DFT results

1. AgAlO2 in P63/mmc, hexagonal, selenium-for-aluminum substitution (Se_Al), sublattice concentration 1/8: GGA-PBEsol substitutional energy 8.83 eV
2. MoRh7 in Fm-3m, cubic, neutral missing molybdenum atom (v_Mo), 32-atom simulation cell: HSE06 hybrid DFT average DOS within approximately ±0.4 eV of the Fermi level 0.790 states/eV per atom
3. Mo3B2 in P4/mbm, Ga substituting for Mo (6-fold site), 1 in 18: HSE06 hybrid DFT substitutional energy 2.23 eV
4. AsLaNRu in P4/nmm, tetragonal: r2SCAN meta-GGA volume 17.3 Å³ per atom